First-principles data

[HSEsol] orthorhombic NbRuRhCu (Pmmm), in the unit cell of NbRuNiCu: DOS within ~0.2 eV of EF = 0.639 states/eV per atom, average vF = 3.756 10⁵ m/s
[HSE] orthorhombic TiMo2Ru (Immm): DOS within ~0.2 eV of EF = 0.479 states/eV per atom, average vF = 6.938 10⁵ m/s
[r2SCAN-L] orthorhombic WP2 (Cmc21), +4.5% shear, axes [010] and [100]: DOS within ~0.2 eV of EF = 0.179 states/eV per atom
[HSE] tetragonal Ti2VCu (P42/mmc), in the unit cell of Ti2VAu: DOS within ~0.2 eV of EF = 0.709 states/eV per atom